Within PBEsol on HSE06 geometries, the model's 13 Ga atoms bonded to five O in the amorphous InGa3Zn2O8 in a stack of amorphous HfO2/amorphous InGa3Zn2O8 heterostructure (remark: atoms' shifts narrowly missed their lab check; one small model of the interface) is found to have an average Ga 2p binding-energy shift in the initial-state approximation, referenced to the mean of the gallium atoms inside the amorphous InGa3Zn2O8 of -0.01 eV, a lowest initial-state shift ΔEB of the Ga 2p level relative to its mean in the interior of the amorphous InGa3Zn2O8 of -0.55 eV and a highest initial-state Ga 2p CLS from the average line in the interior of the amorphous InGa3Zn2O8 of 0.40 eV.

A substitutional zirconium atom occupying the silicon site at the (0001) stacking fault of type I3 (T2) in Si in P6_3/mmc (defect charge of 0) was studied in HSE06 on r²SCAN geometries (VASP) (remark: not checked against measurements), where its E_seg at the site nearest the fault plane, negative for binding equals 0.514 eV and its minimum segregation energy among sites near the fault, negative if attractive equals -0.013 eV.

Within r²SCAN + spin-orbit coupling, W3NiB3 in Cmcm (r2SCAN-optimized geometry with lattice parameters a < b < c) is found to have a G/A (ballistic) across (111) of 0.464 ×10¹⁵ S/m².

F at an interstitial site in amorphous In-Zn oxide (In:Zn = 1:1 at. ratio) (fluoride site at q = -1, bond lengths F–In 2.02 Å and F–Zn 2.05 Å, EF at the CBM, referenced to ½F2) was studied in HISS (remark: a learned potential made the glass; not checked against measurements; one site in one model), where its formation energy at charge -1 equals -2.94 eV.

The reaction GeH4(g) + Cl* → H* + GeH3Cl(g) (exchange with a surface group; the two bonds swap partners) at a surface Si atom on chlorine-covered silicon (001)-2×1 surface with a single subsurface carbon atom immediately under the reacting site (A = 2.36 nm² per surface cell) was studied in HSE06-D3(BJ)//r²SCAN+rVV10 (remark: not checked against measurements), where its pre-reaction adsorption energy, negative when bound equals -0.20 eV, its ΔE_rxn from the separated reactants to the separated products equals 0.23 eV, its product-complex energy relative to the separated reactants (products adsorbed, not yet desorbed) equals -0.08 eV and its energy cost of desorbing the gaseous product from the surface equals 0.30 eV.

Within HSE06 on r²SCAN geometries, a Ga atom (bonded to 4 O; 2.26 Å from the defect) at interstitial H (charge -1; as a hydroxyl; nearest metals Ga at 2.3 Å, Zn at 2.4 Å, Zn at 2.5 Å, Zn at 2.6 Å and Zn at 2.6 Å) in amorphous In-Ga-Zn oxide (In:Ga:Zn = 1:3:6) (remark: such values missed their lab check; a learned potential made the glass; metals trap two of the electrons, and in HSE06 such forms are almost never as stable as charge +1; includes a lasting rearrangement of the glass) is found to have a ⁷¹Ga quadrupole coupling constant (C_Q) of -21.5 MHz.

The removal of one surface atom as NH3(g) on rearranged form of amorphous Si3N4 with NH2 and NH, after adsorbing 0.9 HCl per nm² (1.16 nm² cell) was studied in RPBE//r²SCAN+rVV10 (remark: not checked against measurements; a rebuilt layer, which a real surface needn't reach; an upper bound; one patch of a glass that a learned potential made), where its ΔE_rem (minimum over sites found, any ligands supplied by the surface) equals 2.31 eV.

The reaction [C4H11O3P]* + Ru(tmm)(CO)3 → [C4H11O3P]Ru(tmm)(CO)2* + CO (Ru(tmm)(CO)3 = tricarbonyl(trimethylenemethane)ruthenium) at a full inhibitor layer of butylphosphonic acid (bound by BuPO3H2 + OH* → PC4H10O3* + H2O; 3.4 per nm²) on a-TiO2 with a surface OH coverage of 4.1 per nm² (A = 1.46 nm² per cell) was studied in HSE06-D3(BJ)//r²SCAN+rVV10 (remark: not checked against measurements; one patch of a glass that a learned potential made; the separated products may be too high), where its ΔE_rxn (separated reactants → separated products) equals 0.81 eV.